DFT results

CsLiPbSe2, thin film exposing the (001) face, roughly 10 angstroms thick, using the ordered phase's crystallographic axes, outermost cesium atoms replaced by potassium by HSE06 -> theoretical band gap 2.09 eV
Au3CuIn [P21/c], (001) surface, 16.6 Å film by HISS -> work function 4.58 eV
full-Heusler MnCo2Sn, magnesium substitutional on manganese, 1/8 substitution by r2SCAN -> density of states within about 0.4 eV of the Fermi level 0.589 states/eV per atom, spin polarisation near the Fermi level -7.30 %, net spin moment of the cell 37.57 μB, largest spin moment on one atom 3.514 μB
NbAuAl [I4mm], neutral Nb vacancy, 27-atom cell by r2SCAN -> mean outward shift of the defect site's first shell of neighbours -0.011 Å, largest shift of a host atom 0.125 Å
SrGaSiH [P3m1] by HSE06 (remark: doubtful: it includes the strain energy of another functional's geometry) -> formation energy -0.46 eV per atom
Sc4CoPd2Zn [R-3m], neutral vacancy on the cobalt sublattice, 32-atom supercell by r2SCAN -> mean outward shift of the defect site's first shell of neighbours 0.017 Å, largest shift of a host atom 0.043 Å
K2CdSbH (100) surface [P21/m], thickness t = 14.1 Å by PBEsol -> ionization potential 2.05 eV
ZnSb2 [P43212], Cd substituting for Zn, 1 in 8 by HSE06 (remark: doubtful: it includes the strain energy of another functional's geometry) -> substitution energy 0.12 eV
WTi2VC4 (11-20) surface [R3m], thickness t = 4.5 Å by HSE12s -> density of states within about 0.2 eV of the Fermi level 0.350 states/eV per atom
Co3AuSb12 [R-3] by r2SCAN -> lattice constant a 13.10 Å, lattice constant c 7.940 Å
Ti3WAl2C2 [P3m1], zirconium substitutional on titanium (site 2 of 3), 1/12 substitution by PBEsol -> density of states within about 0.4 eV of the Fermi level 0.382 states/eV per atom
Na3Mg2BiO6 [C2/m], neutral lithium interstitial, 36-atom supercell by PBEsol -> net spin moment of the cell 0.926 μB, largest spin moment on one atom 0.131 μB